Task: estimate the PBEsol result for the (10-10) face of Hf6PtSe2 (P-62m) (6.4 Å slab).
Answer: density of states within about 0.2 eV of the Fermi energy 1.041 states/eV per atom

Q: What does HSE06 give for the (110) face of TiWN (I41md) (6.0 Å slab)?
A: The density of states within about 0.2 eV of the Fermi energy is 0.531 states/eV per atom.

Q: What does r2SCAN give for a (110)-oriented film of HfAgCuIn (thickness t ≈ 14 Å)?
A: The density of states within about 0.2 eV of the Fermi energy is 0.386 states/eV per atom.

Q: What does HSE06 give for the (010) surface of Fe3B4 (Immm) (7.4 Å film)?
A: The density of states within about 0.2 eV of the Fermi energy is 0.157 states/eV per atom, the degree of spin polarisation around E_F is -14.85 % and the largest on-site spin moment is 2.236 μB.

Q: What does r2SCAN+rVV10 give for the (010) face of Sr3Al2Ge2 (Immm) (7.2 Å slab)?
A: The density of states within about 0.2 eV of the Fermi energy is 0.569 states/eV per atom.

Q: What does PBEsol give for the (100) face of Ir3RhAl4 (I4/mmm) (10.6 Å slab) (remark: doubtful)?
A: The density of states within about 0.2 eV of the Fermi energy is 0.328 states/eV per atom.

Task: estimate the LDA result for the (100) face of Cd6SSe5 (Cmmm) (8.4 Å slab).
Answer: density of states within about 0.2 eV of the Fermi energy 0.312 states/eV per atom

Q: What does BEEF-vdW give for the (110) face of Sc5MnCu4 (P4/mmm) (9.0 Å slab)?
A: The density of states within about 0.2 eV of the Fermi energy is 1.058 states/eV per atom, the degree of spin polarisation around E_F is -11.92 % and the largest on-site spin moment is 3.342 μB.